DFT-r2SCAN predicts that cleavage along the (100) plane of cobalt monosilicide (CoSi) (space group P2_13, #198) (B20 structure, interplanar spacing at the cut 1.28 Å, mixed Co/Si termination on each face) (remark: r2SCAN probably overstates the clean faces' magnetism) has a maximum atomic moment m_max at a rigid cleavage opening of 1.4 Å of 0.81 Bohr magnetons, a maximum atomic moment m_max at a rigid cleavage opening of 1.9 Å of 1.01 Bohr magnetons, a maximum atomic moment m_max at a rigid cleavage opening of 2.6 Å of 1.08 Bohr magnetons, a maximum atomic moment m_max at a rigid cleavage opening of 3.6 Å of 1.10 Bohr magnetons and a maximum local magnetic moment at large rigid separation of 1.10 Bohr magnetons.

RPBE on rescaled r2SCAN geometries predicts that a free-standing 0.69 nm thick (100) film of NbAs (space group I41md) (4 atomic layers) (remark: functionals differ widely on its moments) has a maximum magnetic moment per atomic site of 0.06 Bohr magnetons, a minimum local magnetic moment (negative if antiparallel to the largest) of 0.00 Bohr magnetons and a signed sum of atomic magnetic moments in the 16-atom cell of 0.28 Bohr magnetons.